Formula, Case, Functional, Remark, "Log10 of the Eyring rate per bond in s⁻¹ (80 °C, 1 mol/L of etchant)"
aqueous-phase oxidation of AlCl₂(H₂O)-SbH₂ (a model cluster for AlSb) with H₂O₂ at the Al-Sb bond, "3 further explicit waters, etchant at 1 mol/L, multistep oxidation", ωB97M-V/C-PCM//B3LYP-D4, "this method missed its lab check; the change with temperature is unreliable; the metal has fewer neighbors than in many solids, so may react far more easily than its film; the metal may hold too few waters; ωB97M-V's barriers on metals are below measured ones", 6.3